Calculated properties

Calculations on RbBaPS₄ (Pnma) with DFT-r2SCAN yield a self-trapped hole level depth of 1.22 eV and an E_ST(h⁺) of 0.26 eV.

Calculations on CaPtGa (Pnma) with DFT-r2SCAN yield a G of 26 GPa and a tensile modulus of 70 GPa.